First-principles data

## Mg2MnI6 (P-31m)
r2SCAN meta-GGA results
remark: doubtful: it includes the strain energy of another functional's geometry
formation energy: -1.3 eV/atom